First-principles data

* am-HfO2 with a surface F concentration of 6.7 at./nm², surface Hf atom (bonded to 7 O, and to F of the adsorbate; 3.8 Å below the adsorbate-free surface's top heavy atom) beside intact adsorbed F2, surface coverage 0.84 nm⁻²: HSE06 ΔSCF on r2SCAN+rVV10 geometries (remark: its lab check passed, but had no case like this; one small patch, and a learned potential made the glass; the surface is metastable, as it has a lower form; partly dissociated, with a bond stretched by over 18%; at best metastable, as a reacted form is lower; less sure for a transition metal in a compound) XPS chemical shift of Hf 4f7/2 from the substrate component 0.63 eV
* gas-phase dissociative ionization e⁻ + W(CO)4(PMe3) → W(CO)4 + PMe3⁺ + 2 e⁻: B2GP-PLYP-D3(BJ)//ωB97X-D3(BJ) (remark: not checked against measurements) 0 K thermochemical limit for the reaction 10.13 eV